{"compound": "Cs2KHSe2O8", "space_group": "C2/m, monoclinic", "method": "OFR2", "remark": "doubtful: the cell and its end members may not have kept one structure", "enthalpy of mixing ΔH_mix from the C2/m end members Cs3HSe2O8 and K3HSe2O8 [meV per atom]": 3.855}
{"compound": "CsK2HSe2O8", "space_group": "Cm, monoclinic", "method": "GGA-PBEsol", "remark": "doubtful: the cell and its end members may not have kept one structure", "enthalpy of mixing ΔH_mix from the C2/m end members Cs3HSe2O8 and K3HSe2O8 [meV per atom]": 8.250}